Computed values

O vacancy with added H and F near the interface of orthorhombic Hf0.5Zr0.5O2(100) on amorphous SiO2, 0.7 Å into the orthorhombic Hf0.5Zr0.5O2 from interface 1
functional: TASK
remark: one site in one model; its depth differs with its charge; the same calculation in HSE06 missed its lab check
CTL (+2/0) relative to the o-Hf0.5Zr0.5O2 VBM: 3.70 eV
CTL (0/-2) relative to the o-Hf0.5Zr0.5O2 VBM: 4.87 eV